Simulation summary

crystal & system & method & remark & O-O bond length [Å] & highest harmonic wavenumber of the defect's atoms, with the host held [cm-1] & mean Bader charge of that O [e] \\
\hline
O interstitial in amorphous Ga-Zn-O (Ga:Zn = 5:1) & charge 0, as a peroxide ion, with O bonded to Ga at 1.98 Å, Zn at 2.02 Å, and O bonded to Ga at 1.89 Å, Zn at 2.06 Å & r²SCAN & a learned potential made the glass & 1.469 & 920 & -0.71 \\